| crystal | case | functional | remark | binding energy (positive if bound) relative to a free H atom (Fermi level at mid-gap of amorphous HfO2) [eV] |
|---|---|---|---|---|
| an O vacancy with added H near the interface of amorphous HfO2 on amorphous SiO2 (model 2) | 0.3 Å into the amorphous HfO2 from interface 1 | r2SCAN | one site in one model; a lower structure may be missing; not checked against measurements | 2.79 |